Task: estimate the r2SCAN+U result for CaFeTi(PO4)3 (R3c).
Answer: elastic constant C11 222 GPa, elastic constant C12 97.6 GPa, elastic constant C13 91.8 GPa, elastic constant C33 209 GPa, elastic constant C44 57.5 GPa and elastic constant C14 -3.9 GPa

Task: estimate the r2SCAN meta-GGA result for orthorhombic Eu2Ge3Li (Pnnm).
Answer: ρλ along the worst axis 846 ×10⁻¹⁶ Ω m²

Task: estimate the r2SCAN meta-GGA result for ScNiRuZn (Pmmm).
Answer: Drude plasma frequency 4.45 eV, root-mean-square Fermi velocity 4.95 ×10⁵ m/s, resistivity–mean free path product (ρλ) 12.8 ×10⁻¹⁶ Ω m², ħω_p,min 3.72 eV, largest principal plasma frequency 4.95 eV and ρλ product along the best axis 10.0 ×10⁻¹⁶ Ω m²

Task: estimate the r2SCAN+rVV10 result for orthorhombic BF8N (Pbcm).
Answer: incompressibility 20 GPa

Task: estimate the r2SCAN meta-GGA result for monoclinic PtSc8Zn2 (C2/m).
Answer: NN Sc–Zn separation 2.67 angstrom and NN Sc–Pt separation 2.72 angstrom

Task: estimate the r2SCAN meta-GGA result for rhombohedral Ir3K4RhSe8 (R-3m).
Answer: mean Bader atomic volume of potassium 20.7 Å3, mean Bader atomic volume of rhodium 16.7 Å3, mean Bader atomic volume of iridium 18.8 Å3 and mean Bader atomic volume of selenium 26.3 Å3

Q: What does r2SCAN meta-GGA give for orthorhombic Au4Ba2Ge5 (Fmmm)?
A: The bare Drude plasma energy is 3.78 eV, the smallest principal value of unscreened ħω_p is 3.10 eV, the lowest plasmon energy is 12.07 eV, the quasi-static Q_LSPR (−ε1/ε2) at 633 nm is 0.52, the solar absorptance of an opaque sample is 36 % and the daylight transmission at 10 nm thickness is 31 %.

Q: What does HSE06 hybrid DFT give for monoclinic Ir8NiRh2 (C2/m)?
A: The theoretical band gap is 0.00 eV.